Simulation summary

pristine TiN(100), surface Ti atom (bonded to 5 N, and to Co of the adsorbate; level with the adsorbate-free surface's top heavy atom) beside the adsorbed product of the step CCTBA → CO* + C11H10Co2O5* (CCTBA dissociates at its Co-C bond), areal coverage of 0.86 per square nanometer by r²SCAN on r²SCAN+rVV10 geometries (remark: the product may have lower forms) => Bader charge of Ti (ground state) 1.86 e, Bader charge of Ti (with the core hole, counting its charge) 1.48 e
clean (001) face of TiSi<sub>2</sub> in the C54 structure, surface Ti atom (bonded to H and 8 Si, and to C and Si of the adsorbate; level with the adsorbate-free surface's top heavy atom) beside reacted SiMe3(OMe) (split into C3H9Si (on Si and Ti) and CH3O (on Ti)), areal coverage of 0.64 per square nanometer by r²SCAN on r²SCAN+rVV10 geometries (remark: the thin slab distorts; the surface is metastable, as it has a lower form; other products may be lower) => Bader charge of Ti (ground state) 1.27 e, Bader charge of Ti (with the core hole, counting its charge) 0.86 e